Computed values

| Crystal | System | Theory | Remark | Gain in integrated IR intensity per cell, taken as that of one line of matching height [km/mol] |
|---|---|---|---|---|
| hydroxylated α-cristobalite SiO2(101) (single silanols, 4.9 OH/nm²) | gain peak (mostly the B-O stretch of OH bonded to B) in the infrared difference spectrum (after less before, reacting groups only, field normal to the surface, 20 cm-1 line width) of the step B-O-H* + Hf(NMe2)4 → B-O-Hf(NMe2)3* + HNMe2 (earlier: BCl3 binds at O-H and loses Cl as HCl, then H2O replaces the grafted group's Cl with OH, releasing HCl (twice)), 1.6 nm² surface cell | r²SCAN+rVV10 | not checked against measurements; the product may have lower forms | 80 |